crystal & space group & functional & result \\
\hline
BaTa5Ni3 & P4/nmm & r²SCAN & crystal density 12.01 g/cm3; energy relative to the most stable decomposition products 234 meV/atom; E_coh per atom 6.20 eV/atom; density of states at the Fermi level 0.72 per eV per atom \\
HgLiPb2 & P4/mmm & r²SCAN & crystal density 10.35 g/cm3; E_coh per atom 2.07 eV/atom; density of states at the Fermi level 0.491 per eV per atom \\
BaU2O6 & Fm-3m & r²SCAN+U & crystal density 7.41 g/cm3 \\
GaSbSe5Sn & P21/m & r²SCAN+rVV10 & crystal density 5.50 g/cm3; energy relative to the most stable decomposition products 14 meV/atom; E_coh per atom 3.31 eV/atom \\